Calculated properties

Q: What does evGW0@r²SCAN give for a (111) slab of Rb$_2$ZrBr$_6$ in Fm$\bar{3}$m (thickness t = 6.1 Å)?
A: The theoretical smallest direct gap is 6.784 eV.

Q: What does mBEEF give for a neutral O interstitial in Ga3AlNAs3 in Pmm2 (32-atom cell)?
A: The theoretical widest gap near the Fermi level is 0.544 eV and the theoretical gap between filled and empty levels is 0.544 eV.

Q: What does r²SCAN give for Ir$_3$Si$_2$ in P$\bar{3}$m1?
A: The volume is 14.1 Å³/atom.

Q: What does r²SCAN give for the point defect V$_{\mathrm{Sn}}$[0] (next to 3 Ag, 3 Pd and 6 Sn) in PdAg$_5$Sn$_2$ in P3m1 (32-atom host supercell, chemical potentials taken from the elemental phases) (remark: doubtful: it includes the strain energy of another functional's geometry)?
A: The formation energy is -0.21 eV.

Q: What does r²SCAN give for the point defect In$_{\mathrm{Ag}}$[0] in AgIn$_2$Sn$_2$ in I4mm (25-atom host supercell, chemical potentials taken from the elemental phases)?
A: The formation energy is 0.17 eV.

Task: estimate the HSE06 result for a neutral P interstitial in Ni12P5 in P-1 (34-atom cell, P-rich) (remark: doubtful: it includes the strain energy of another functional's geometry).
Answer: formation energy 1.91 eV

Q: What does PET-OMat-S (machine-learned potential) give for a (11$\bar{2}$0) slab of Ga$_3$Al$_2$P$_2$Sb$_3$ in R3m (thickness t = 4.1 Å)?
A: The surface energy is 0.39 J/m2.

Task: estimate the PBEsol result for the (010) surface of Cd4HgSeTe4 in Imm2 (11.4 Å film).
Answer: electron affinity 4.40 eV

Task: estimate the PBEsol result for a (110) slab of Ir$_2$Co$_2$NiAl$_5$ in P2/m (thickness t = 7.9 Å).
Answer: density of states within about 0.2 eV of the Fermi level 0.608 states/eV per atom

Q: What does r²SCAN give for a neutral H interstitial in MgZnO2 in Pmc21 (32-atom cell, from the pure elements)?
A: The formation energy is 2.00 eV.

Q: What does r²SCAN give for Ga$_8$AsP$_3$Sb$_4$ in C2/m?
A: The formation energy is 0.01 eV/atom.

Task: estimate the r²SCAN result for the point defect Ti$_{\mathrm{Al}}$ in Sr$_3$Al$_2$P$_4$ in C2/c (with 25% titanium).
Answer: lattice constant a 13.19 Å, lattice constant b 10.23 Å, lattice constant c 6.722 Å, mean distance from the doped site to its 4 nearest neighbours 2.434 Å and change in volume per atom 0.913 %

Task: estimate the vdW-DF2 result for RhPd$_3$ in I4/mmm.
Answer: density of states within about 0.4 eV of the Fermi level 1.589 states/eV per atom, spin polarisation near the Fermi level -5.38 % and largest spin moment on one atom 0.724 μB

Q: What does SevenNet-0 (machine-learned potential) give for a (11$\bar{2}$0) slab of CuPt-ordered Ga$_2$PAs in R3m (thickness t = 3.9 Å)?
A: The surface energy is 0.50 J/m2.

Q: What does HISS give for a sheet of hafnium pentatelluride?
A: The theoretical widest gap near the Fermi level is 1.017 eV and the theoretical gap between filled and empty levels is 1.017 eV.

Q: What does r²SCAN give for the point defect V$_{\mathrm{Sb}}$[0] (next to 4 Al) in GaAl$_4$As$_2$Sb$_3$ in P1 (supercell size: 40 atoms)?
A: The mean outward shift of the defect site's first shell of neighbours is -0.254 Å and the largest shift of a host atom is 0.672 Å.